Computed values

When an In atom (bonded to 6 O; 3.21 Å from the defect) at interstitial H (charge +1; as a hydroxyl; nearest metals Ga at 2.5 Å, In at 2.6 Å, Ga at 2.6 Å, In at 2.6 Å and Ga at 2.7 Å) in amorphous In-Ga mixed oxide with a molar In-to-Ga ratio of 1:5 is calculated with LAK on r2SCAN geometries (remark: such values missed their lab check, which had only other elements; a learned potential made the glass), the quadrupole coupling C_Q of ¹¹⁵In is 217 MHz. When Lu on Hf's site next to Lu on Hf's site in monoclinic HfO2 [P21/c] (net spin 1 μB at charge -1 and 0 μB at charge -2, in a metastable form at charge -2) is calculated with DD-r2SCAN (remark: one charge is never the lowest (negative U); the pair isn't bound at some charges; from an extrapolated curve; such values missed their lab check), the relaxation energy (charge -1, from the geometry of charge -2) is 1.17 eV and the Huang Rhys factor (charge -1, from the geometry of charge -2) is 38. We ran collision-limit rate theory on ωB97M-V//ωB97X-D3(BJ) on the gas-phase protolysis Rh(acac)(cod) + CH3CH(CH3)OH → Rh(CH3CH(CH3)O)(cod) + Hacac (Hacac: acetylacetone (enol), acac: acetylacetonate, cod: 1,5-cyclooctadiene) (remark: this method missed its lab check on rates; no saddle was found, and the real rate may be far lower) and found that its log10 of an upper bound on the reaction probability per collision (100 °C, high-pressure limit) is -17.5, its log10 of an upper bound on the reaction probability per collision (200 °C, high-pressure limit) is -13.7, its log10 of an upper bound on the reaction probability per collision (300 °C, high-pressure limit) is -11.3 and its log10 of an upper bound on the reaction probability per collision (400 °C, high-pressure limit) is -9.5. We ran r2SCAN+rVV10 on rock salt AlN with Ca on 6.25% of the cation sites and compensating vacancies on 2.08% of the N sites (stress-free, one quasi-random Al45Ca3N47 cell) (remark: not checked against measurements) and found that its lattice constant a is 4.101 Å.